First-principles data

compound  space group  case  theory  remark  result
monoclinic zirconium dioxide  #14  zirconium monovacancy adjacent to tantalum incorporated on the zirconium sublattice (V(Zr)–Ta(Zr)), lowest formation energy configuration for each q  HSE06  not checked against measurements  change in formation energy at a hydrostatic volume change of -1.5% (charge -3, Fermi level at the valence band top) 58 meV; change in formation energy at a hydrostatic volume change of +1.5% (charge -3, Fermi level at the valence band top) -32 meV; change in formation energy at -2% biaxial strain in the (001) plane (charge -3, Fermi level at the valence band top) 368 meV; change in formation energy at +2% biaxial strain in the (001) plane (charge -3, Fermi level at the valence band top) -350 meV; change in formation energy at -1% strain under uniaxial stress along [100] (charge -3, Fermi level at the valence band top) 126 meV; change in formation energy at +1% strain under uniaxial stress along [100] (charge -3, Fermi level at the valence band top) -132 meV
monoclinic hafnia  -  tungsten incorporated on the hafnium sublattice adjacent to carbon incorporated on the oxygen sublattice (W(Hf)–C(O)), lowest formation energy configuration for each q  HSE06  not checked against measurements  change in formation energy at a hydrostatic volume change of -1.5% (charge 0) -12 meV; change in formation energy at a hydrostatic volume change of +1.5% (charge 0) 11 meV; change in formation energy at -2% biaxial strain in the (001) plane (charge 0) -58 meV; change in formation energy at +2% biaxial strain in the (001) plane (charge 0) 25 meV; change in formation energy at -1% strain under uniaxial stress along [100] (charge 0) -10 meV; change in formation energy at +1% strain under uniaxial stress along [100] (charge 0) 9 meV